Simulation summary

formula & symmetry & case & method & ionization potential (IP) [eV] \\
\hline
TiSi$_2$C$_3$(010) surface & Imm2, No. 44 & film thickness 9.6 Å & r2SCAN & 5.7 \\
Sc$_2$S$_3$ & - & nanosheet & LDA & 7.1 \\
Bi$_2$Sb$_2$S$_3$Te$_3$ & - & neutral Te vacancy (6-fold site) in a sheet, 20-atom host supercell & r2SCAN+rVV10 & 4.8 \\
GaAlAsSb & R3m & (11-20) surface, 4.2 Å film & r2SCAN & 5.4 \\
Th2Al2C3 & Pnnm & (010) surface, 5.8 Å film & optPBE-vdW & 3.4 \\
γ-TeO$_2$(100) surface & - & film thickness 8.6 Å & SG4 & 6.5 \\
NiCs$_2$Br$_5$(100) surface & I4mm, No. 107 & film thickness 18.8 Å & r2SCAN & 6.3 \\
CaSr$_3$S$_4$(110) surface & P4/mmm, No. 123 & film thickness 14.7 Å & PBEsol & 4.6 \\
Y$_2$Ge$_3$N$_4$O$_3$(100) surface & P-42$_1$m, No. 113 & film thickness 7.8 Å & HSE06 & 5.2 \\
gamma-H$_4$NBr & - & nanosheet, 2 layers thick & r2SCAN+D3(BJ) & 7.5 \\
Li$_4$SSe(101) surface & P4/mmm, No. 123 & film thickness 13.4 Å & HSE06 & 5.2 \\
Ca2CdO3 & P-3m1 & (10-10) surface, 8.8 Å film & PBEsol & 3.5 \\
In4P3As & R3m & (11-20) surface, 6.3 Å film & PBEsol+D3(BJ) & 5.1 \\
Bi$_4$Sb$_2$SeTe$_8$ & - & nanosheet & HSE06 & 5.5 \\
GeBi$_2$S$_4$ & R-3m, No. 166 & nanosheet, 1L & optB86b-vdW & 6.2 \\
Mg$_2$SrO$_3$(100) surface & Immm, No. 71 & film thickness 10.0 Å & optB88-vdW & 4.3 \\